Computed values

With rev-vdW-DF2, we obtain for an ordered monolayer of the carboxylic acid C12H25NO2 (R-COOH → RCOO* + ½ H2, R = 11-aminoundecyl) on Pt(111) (clean surface) (coverage 3.75 molecules nm⁻², 1 per surface cell) (remark: not checked against measurements) an average reaction energy per adsorbate (uncoated surface and gas as reference, negative = favourable) of -1.20 eV, an area-normalized reaction energy with respect to the uncoated substrate and the vapor (negative values favorable) of -4.5 eV/nm² and a work function of the surface without the monolayer of 5.99 eV.
With DD-PBE0 on HSE06 geometries, we obtain for the Mn-O pair (MnGa–ON) in GaN (charge +1, spin 2, about Cs symmetry, nucleus: Mn with 3 N at 1.93 to 1.94 Å and 1 O at 2.15 Å, part of the defect and with the most spin) a ∫(ρ↑ − ρ↓) dV over the atom's Voronoi cell of 3.814 electrons.
Calculations on an N atom (bonded to 2 C and W) of intact adsorbed W(NtBu)2(NMe2)2 on adsorbate-free Mo (110) facet (areal coverage of 0.65 per square nanometer) with r2SCAN on r2SCAN+rVV10 geometries (remark: partly dissociated, with a bond stretched by over 18%; at best metastable, as a reacted form is lower) yield a ground-state partial charge on N from Bader analysis of -1.24 e, an atoms-in-molecules (AIM) charge on N with the core vacancy present and its charge counted of -1.18 e and a core-hole-induced increase in the adsorbate's Bader electron count (overestimates CT) of 0.76.
Calculations on an O atom (bonded to 4 Zn; 2.58 Å from the defect) at an O vacancy holding two H (charge +2; as one H on metal and a hydroxyl; the missing O was bonded to 4 Zn; nearest metals Zn at 1.9 Å, Zn at 2.0 Å, Zn at 2.2 Å, Zn at 2.4 Å and Zn at 2.7 Å) in a-InZnO (In:Zn = 1:5) with HSE06 on r2SCAN geometries (remark: such values missed their lab check; a learned potential made the glass) yield a ¹⁷O quadrupole coupling C_Q (eQV_zz/h) of -3.00 MHz.
With HSE06-D3(BJ)//r2SCAN+rVV10, we obtain for the reaction YCl3(CH3CN)* + CH3CN(g) → YCl3(CH3CN)2* at a top Y atom (originally bonded to 5 O) on bare bixbyite Y2O3(111) (1.94 nm² cell) (remark: not checked against measurements; a state may be metastable) an energy of reaction for ligand uptake of -0.43 eV.
With r2SCAN, we obtain for an In atom (with a share of the trapped electrons; neighbours O at 2.24, 2.25, 2.29, 2.31 and 2.61 Å; nearest metal Ga at 3.15 Å; 1.74 Å from the defect) at an O vacancy (charge 0; the missing O was bonded to 3 In and 1 Ga; nearest metals In at 1.7 Å, In at 2.0 Å, In at 2.4 Å, Ga at 2.4 Å and Ga at 3.4 Å) in a-InGaO (In:Ga = 1:1) (remark: a learned potential made the glass) a sphere-projected s population difference for the same atom (defective minus defect-free) of 0.14.
With r2SCAN+rVV10 on rev-vdW-DF2 geometries, we obtain for an ordered monolayer of the amine C4H11N (R-NH2 → RNH2*, R = butyl) on bare TiN(100) surface (coverage 3.2 molecules nm⁻², 2 per surface cell) (remark: not checked against measurements) an average reaction energy per adsorbate (uncoated surface and gas as reference, negative = favourable) of -1.31 eV and a work function of the surface without the monolayer of 2.79 eV.
With HSE06-D3(BJ)//r2SCAN+rVV10, we obtain for the reaction O-In(NMe2)2* + NH3 → O-In(NH2)(NMe2)* + HNMe2 (co-reactant's ligand exchange; following O-H* + In(NMe2)3 → O-In(NMe2)2* + HNMe2; the grafted In is bonded to one O and one OH of the surface) on low-cristobalite SiO2(101) carrying 4.9 single (Q³) SiOH groups per 100 Å² (simulation cell of area 1.63 nm²) (remark: the starting surface has a lower form) a computed thin-slab band gap including surface states before the reaction of 4.72 eV, a highest occupied level of the slab relative to the vacuum level before the reaction of -6.25 eV, a slab LUMO energy relative to vacuum before the reaction step of -1.54 eV, a computed post-reaction bandgap of the thin slab with surface states included and any volatile product desorbed of 3.91 eV, a vacuum-aligned highest occupied eigenvalue of the slab in the final state without any gas-phase product of -5.77 eV and a slab LUMO energy relative to vacuum after the reaction step (any gaseous product removed) of -1.86 eV.
With DD-PBE0 on HSE06 geometries, we obtain for the vacancy-H pair (V_{Ge}–H_{i}) in Ge (at the measured lattice, charge 0, spin 1/2, about Cs symmetry, nucleus: Ge with 3 Ge at 2.46 to 2.48 Å and 1 H at 2.75 Å, with the most spin) (remark: probably depends on the cell's size; sensitive to the k-mesh) a ∫(ρ↑ − ρ↓) dV over the atom's Voronoi cell of 0.239 electrons.
Calculations on F on O's site next to Ge on La's site in hexagonal La2O3 (P-3m1) (charge 0, on the O site with 4 La at 2.37 to 2.45 Å, atom: F with 3 La at 2.46 to 2.50 Å, 3 O at 2.81 to 3.09 Å and 1 Ge at 3.05 Å, part of the defect) with r2SCAN ΔSCF (remark: such values missed their lab check, which had only other elements) yield a F 1s XPS chemical shift vs. F on the O site (q = +1) of -0.65 eV, an initial-state component of the F 1s XPS chemical shift, referenced to fluorine substituting for oxygen in the +1 charge state of -0.65 eV and a final-state component of the F 1s CLS (vs. F_O with q = +1) of 0.00 eV.
With r2SCAN with HSE06 band edges, we obtain for Ge-site Li (LiGe) in alpha-quartz GeO2 a ZPL energy for electron capture by the 0 charge state of 2.83 eV, an E_rel (e⁻ capture at q = 0) of 1.09 eV, a mean phonon energy ħω for electron capture at q = 0 of 77 meV, a lower limit of the Huang-Rhys parameter for electron capture at q = 0 of 14.1, a classical activation energy for non-radiative electron capture by a centre of charge 0 of 0.69 eV and a FWHM at 300 K of the luminescence from electron capture by a centre of charge 0 of 0.72 eV.
With PBE0-D3(BJ)/SMD//B3LYP-D4, we obtain for the aqueous cleavage of the Sn-O bond of Sn(OH)3-OZn(OH)(H2O)2 (a cluster model of an oxide of In, Ga, Zn or Sn, such as IGZO or ITO) by oxalic acid (plus 3 explicit H2O, etchant conc. 1 M, route beginning with attachment of the incoming group to the metal) (remark: this method missed its lab check; includes the metal's uptake of water; the metal may hold too few waters; forms with a further bridge, which can be much lower, were left out) a Gibbs free energy of the reactant complex relative to the separated reactants at 25 °C of -121.1 kJ mol⁻¹, a free energy of the Sn–O bond-forming transition state TS1 relative to the isolated reactants at 25 °C of -110.7 kJ mol⁻¹, a ΔG(INT1) at 25 °C relative to separated reactants (scissile bond intact, incoming non-water ligand coordinated to the metal) of -134.4 kJ mol⁻¹, a free energy of the second transition state (formation of the Sn–O bond) relative to the isolated reactants at 25 °C of -116.7 kJ mol⁻¹, a Gibbs energy of the 2nd intermediate with respect to the infinitely separated reactants at 25 °C (bond retained, new group other than water coordinated to the metal) of -176.7 kJ mol⁻¹ and a Gibbs energy of the third transition state relative to the separated reactants (Sn-O forms, Sn-O breaks and H transfer, 25 °C) of -92.0 kJ/mol.